Simulation summary

Task: estimate the DFT-PBEsol result for BrF2K3 in Immm (ε_[100] = +1.5%, uniaxial).
Answer: E_strain 0.368 meV/atom and axial stress under uniaxial loading (tensile positive) 0.314 GPa

Task: estimate the DFT-HSE06 result for BaSrO2 in Pmma.
Answer: theoretical energy band gap 3.9 eV

Q: What does PET-OMat-S (machine-learned potential) give for In5P4Sb in R3m?
A: The volume per atom is 28 A^3/atom.

Q: What does optB86b-vdW give for NiV5 in P2/m (under biaxial strain of +1.5% in the (001) plane)?
A: The density of states N(E) averaged over approximately EF ± 0.2 eV is 1.268 states/eV per atom.

Q: What does DFT (LDA) give for Ba4BrIN2 in R-3m?
A: The theoretical minimum direct band gap is 0.816 eV.

Q: What does DFT-HSE06 give for Mo2GaC in P63/mmc (on the lattice of Hf2GaC)?
A: The density of states N(E) averaged over approximately EF ± 0.2 eV is 0.647 states/eV per atom.

In experiments on PbTe (phase not stated), the band gap is 0.31 eV (298 K, direct, at L point).
Task: estimate the DFT-HSE06 result for PbTe in P63/mmc.
Answer: theoretical energy band gap 0.4 eV

Task: estimate the r2SCAN+SOC result for NbTaTe2 in P-62m.
Answer: volume per atom 22 A^3/atom

Q: What does EV93 give for F4Ti in Fdd2?
A: The orientationally averaged electronic relative permittivity εr,∞ is 2.584 and the long-wavelength refractive index n∞ averaged over polarisation directions is 1.607.

Q: What does WC give for MgTaZr in Cmme?
A: The density of states N(E) averaged over approximately EF ± 0.2 eV is 0.996 states/eV per atom.

Q: What does DFT-HSE06 give for Nb2Mn in I4/mmm (remark: without LO-TO splitting)?
A: The top zone-centre optical mode is 289 1/cm.

Q: What does DFT-HSE06 give for O4SiSr2 in P21/m?
A: The theoretical energy band gap is 6.2 eV.